First-principles data

Calculations on a fluorine interstitial defect in alpha-Zr₅Si₄ with GGA-PBEsol yield a binding energy of a single interstitial F atom of 2.86 eV, a ΔV_rel(F_i) of 8.1 Å3 and a net cell magnetic moment change ΔM for one added F atom of 0.00 μB.